We ran PBEsol on Pd9Al2In (Immm) (remark: doubtful: the cell and its end members may not have kept one structure) and found that its alloy formation enthalpy from the I4/mmm parent compounds Pd3In and Pd3Al is 3.129 meV atom⁻¹.